{"formula": "Ge1 Mn1 Ni2", "sg": "Fm-3m, No. 225", "case": "using the MnNi2Sb cell parameters", "xc": "PBEsol", "magnetization M [μB/atom]": 1.02}
{"formula": "Al1 Sn1", "sg": "P-6m2, No. 187", "case": "-1.5% uniaxial deformation along [0001]", "xc": "PBE", "unit-cell parameter a [Å]": 4.284, "lattice parameter c [Å]": 3.171, "calculated density [g/cm³]": 4.801, "mean NN distance [Å]": 2.938, "d_min(Al–first shell) [Å]": 2.938, "longest Al–X distance (X = first-shell neighbor) [Å]": 3.171}